Calculated properties

## α-cristobalite SiO2(101) with 4.9 single silanols per nm², reaction O-Hf(NEtMe)3* + H2 → O-HfH(NEtMe)2* + HNEtMe (co-reactant's ligand exchange; following O-H* + Hf(NEtMe)4 → O-Hf(NEtMe)3* + HNEtMe; the grafted Hf is bonded to one O and one OH of the surface), 1.63 nm² cell
transition-state theory on rev-vdW-DF2//r2SCAN+rVV10 results
remark: r2SCAN+rVV10 missed its lab check on barriers; a lower path may exist; the products lie above the transition state
log rate (base 10, s⁻¹ per free site) with the gas at 1 Torr as the initial state, at 100 °C: -10.8
log rate (base 10, s⁻¹ per free site) with the gas at 1 Torr as the initial state, at 200 °C: -7.7
log rate (base 10, s⁻¹ per free site) with the gas at 1 Torr as the initial state, at 300 °C: -5.8
log rate (base 10, s⁻¹ per free site) with the gas at 1 Torr as the initial state, at 400 °C: -4.4